C₂H₄/Ru(0001)
functional: RPBE//rev-vdW-DF2
remark: the same calculation in rev-vdW-DF2 missed its lab check
E_ads (negative if bound): -0.53 eV
E_f (vs. CH₄(g), H₂(g)): 1.89 eV

AlN [No. 186], PKA on the Al sublattice, wurtzite structure, bonded to 4 N, 192-atom cell at 0 K, kicked about 3° off the line of one of its bonds, away from that neighbour, 67° from pointing at a bonded neighbour, 72° from the c axis, on a line that passes 1.3 Å from the Al atom 4.2 Å ahead
functional: r2SCAN molecular dynamics
peak displacement of the struck atom (29.7 eV recoil): 4.01 angstrom

monoclinic-phase HfO₂(010) capacitor with Mo(110) electrodes and 5.6 excess O atoms per nm², O atom (bonded to 4 Hf at 2.12 to 2.31 Å; 4.3 Å into the monoclinic HfO2(010) from the electrode's outer plane) in a stack
functional: PBEsol ΔSCF on r2SCAN geometries
remark: atoms' shifts narrowly missed their lab check; one small model of the interface; the oxide's binding energies are probably too high
O 1s XPS peak position in binding energy (EF = 0, calibrated to one measured peak): 531.49 eV

InGaZnO₄ [No. 10], silver substitutional on gallium, Ga and Zn ordered in rows, charge -1, spin 1/2, about Cs symmetry, nucleus: Ga with 5 O at 1.90 to 1.97 Å, 3.08 Å from the atom with the most spin
functional: HSE06 hybrid DFT
remark: the isotropic part lacks core polarization
isotropic hf interaction constant a of ⁶⁹Ga: -30.7 MHz
axial hyperfine coupling constant b of ⁶⁹Ga (with A∥ = a + 2b): 0.43 MHz

CaPd₂P₂ [No. 139], r2SCAN structure
functional: PBEsol + Boltzmann transport with a constant mean free path
remark: not checked against measurements
Δρ⊥/ρ0 (orbital, averaged over three axes, Bλ = 100 T·nm): 0.29 %
Δρ⊥/ρ0 (orbital, averaged over three axes, Bλ = 1000 T·nm): 14 %
longitudinal orbital MR ratio [ρ(B) − ρ(0)]/ρ(0) at Bℓ = 100 T nm, three-axis mean: 0.21 %
longitudinal orbital MR ratio [ρ(B) − ρ(0)]/ρ(0) at Bℓ = 1000 T nm, three-axis mean: 12 %

removal of one fluorine atom from an isolated MoOF₂ molecule to leave MoOF
functional: B2GP-PLYP-D3(BJ)//ωB97X-D3(BJ)
remark: not checked against measurements
bond dissociation energy at 0 K: 5.54 eV

reactant complex of the gas-phase protolysis Cu(acac)2 + CH3OH → Cu(CH3O)(acac) + Hacac, doublet; Hacac: acetylacetone (enol), acac: acetylacetonate
functional: r2SCAN-D4//ωB97X-D3(BJ)
remark: not checked against measurements
relative enthalpy at 298 K (vs. separated reactants): -30.3 kJ/mol

gas-phase ligand-exchange intermediate (reactants AlF₃ + AlCl₃, products AlClF₂ + AlCl₂F), singlet, with both the old and the new bonds
functional: ωB97X-D3(BJ)
entropy change from the isolated reactants at 298 K and 1 bar: -157.2 J/(mol K)
Hirshfeld charge of the first reactant fragment: -0.09 e

model of the native oxide film on cobalt, wurtzite CoO(0001) with bridging OH at a surface density of 5.7 nm⁻², reaction OH* + aniline → NHPh* + H2O, 1.40 nm² cell
functional: rev-vdW-DF2//r2SCAN+rVV10
remark: r2SCAN+rVV10 missed its lab check on barriers; includes a rearrangement of the surface; this method nearly closes the oxide's gap
activation barrier from the adsorbed state: 0.70 eV

reactant adduct of the vapor-phase abstraction step TiBr₄ + SiH₃ → TiBr₃ + SiH₃Br, doublet
functional: r2SCAN-D4//ωB97X-D3(BJ)
remark: not checked against measurements
relative enthalpy at 298 K (vs. separated reactants): -2.0 kJ/mol

Lu₅Si₃C [No. 193], r2SCAN structure
functional: r2SCAN + spin-orbit coupling
ballistic conductance per unit area across the (0001) plane: 0.392 ×10¹⁵ S/m²
ballistic conductance per unit area across the (101̄0) plane: 0.189 ×10¹⁵ S/m²
ballistic conductance per unit area across the (112̄0) plane: 0.188 ×10¹⁵ S/m²
ballistic conductance per unit area across the (101̄1) plane: 0.330 ×10¹⁵ S/m²

oxygen vacancy near the a-HfO₂/a-InGa₃Zn₂O₈ interface, 2.6 Å into the amorphous InGa3Zn2O8 from interface 2, at a site bonded to 1 Ga + 1 In + 1 Zn, Fermi level at the VBM of amorphous InGa3Zn2O8, against O2 molecules
functional: r2SCAN meta-GGA
remark: one site in one model; not converged with the cell's size; a lower structure may be missing; not checked against measurements
formation energy of the +2 charge state: 0.22 eV

monoclinic (P21/c) ZrO2 with Y on 12.5% of the cation sites and F on 6.25% of the anion sites, stress-free, one quasi-random Zr28Y4O60F4 cell
functional: r2SCAN meta-GGA
remark: not checked against measurements
pseudocubic lattice parameter, shortest axis: 5.213 angstrom
intermediate pseudocubic lattice constant: 5.240 angstrom
longest pseudocubic axis: 5.376 angstrom

the aqueous cleavage of the Si-N bond of SiF3-NHSiH3 (a cluster model of silicon nitride) by HF with H3O⁺, 3 further explicit waters, etchant at 1 mol/L, its parts already together, an alternative to the lowest path found, associative path
functional: ωB97M-V/C-PCM//B3LYP-D4
remark: this method missed its lab check; rough, as a constrained structure stands in for a saddle; the vibrations don't confirm a saddle; a structure keeps a stray imaginary mode; ωB97M-V's Si-N barriers are far below those from measured etch rates
activation free energy at 25 °C (largest rise from the reactants or any earlier minimum): 74.2 kJ/mol

Cu [No. 225], interstitial hydrogen atom paired with a substitutional phosphorus atom on the copper site, 108-site supercell, 3.16 Å apart, sharing 3 host neighbours, H beside 6 Cu
functional: RPBE on rescaled r2SCAN geometries
remark: not checked against measurements
binding energy Eb (positive values indicate an attractive interaction): 0.005 eV

SiGe (F-43m) with N replacing 1.56% of the Si atoms (3.7×10²⁰ cm⁻³), ordered alloy, periodic array of neutral dopants, at the undoped r2SCAN lattice, no spin-orbit coupling
functional: LAK on r2SCAN geometries
remark: not checked against measurements
cell volume times rms matrix element of the dopant potential between conduction states separated by 0.57 Å⁻¹ and lying 0.04 eV from the band edge: 140 eV Å³

I atom transfer from adsorbed SiI₄ to the Si-terminated C54-TiSi₂(111) surface, leaving SiI₃*
functional: rev-vdW-DF2
remark: not checked against measurements
ΔEr (each adsorbed species calculated separately): -1.30 eV

pre-reaction complex of the gas-phase addition MoO₂I₂ + H₂O → MoO(OH)₂I₂, singlet
functional: ωB97X-D3(BJ)
entropy change from the isolated reactants at 298 K and 1 bar: -135.1 J/(mol K)
Hirshfeld charge of the first reactant fragment: -0.13 e

Heusler LuPd₂In [No. 225], r2SCAN structure
functional: r2SCAN + spin-orbit coupling + Boltzmann transport with a constant mean free path
remark: not checked against measurements
Δρ⊥/ρ0 (orbital, averaged over three axes, Bλ = 100 T·nm): 1.0 %
Δρ⊥/ρ0 (orbital, averaged over three axes, Bλ = 1000 T·nm): 31 %
longitudinal orbital MR ratio [ρ(B) − ρ(0)]/ρ(0) at Bℓ = 100 T nm, three-axis mean: 0.34 %
longitudinal orbital MR ratio [ρ(B) − ρ(0)]/ρ(0) at Bℓ = 1000 T nm, three-axis mean: 10 %

adsorbed CH₃C on Ni/Si-terminated NiSi(111)
functional: RPBE//rev-vdW-DF2
remark: the same calculation in rev-vdW-DF2 missed its lab check
E_f (vs. CH₄(g), H₂(g)): 2.20 eV

gas-phase dissociation GeMeI3 → GeMeI2 + I
functional: CCSD(T)//ωB97X-D3(BJ)
remark: not checked against measurements
bond dissociation energy at 0 K: 2.58 eV

(111)-oriented silicon in which every top surface atom carries one H atom, etch step (*Si)SiI3 + HF(g) + H2O(g) → *SiH + H2O(g) + SiI3F(g) (HF breaking the last Si-Si back bond, with H2O as the proton's relay), 1.15 nm² cell
functional: r2SCAN+rVV10
remark: not checked against measurements
energy of co-adsorption of both molecules prior to reaction (exothermic negative): -0.84 eV
ΔE (separated reactants → separated products): -0.92 eV
final-state energy relative to the separated reactants (products still adsorbed): -1.44 eV
combined desorption energy of the two volatile products: 0.51 eV

a free-standing (001) film of 3 cation layers cut from polar orthorhombic (Pca21) HfO2, polar axis c, with 1 × (F⁻ added on the positive face and O replaced by F on the negative face) per 26 Å² cell
functional: r2SCAN+rVV10
remark: not checked against measurements; the k-mesh can miss a band edge
EA (bulk band edge, positive polar face): 1.90 eV
bulk-based EA of the negatively polarized surface: 3.27 eV

CH₃C(CH₂)NH₂ on Ni-terminated delta-Ni₂Si(100) (axes b < a < c)
functional: rev-vdW-DF2
remark: this method missed its lab check on binding energies
harmonic-oscillator adsorption free energy at 10 Pa, 200 °C: -0.47 eV
harmonic-oscillator adsorption free energy at 10 Pa, 300 °C: -0.19 eV
harmonic-oscillator adsorption free energy at 10 Pa, 400 °C: 0.09 eV